monoclinic SrGa2O4 (strontium gallate) (P21/c) | r2SCAN+D4 | lattice parameter a 8.342 Å | lattice constant b 8.959 Å | unit-cell edge length c 10.665 Å | beta 93.97 degrees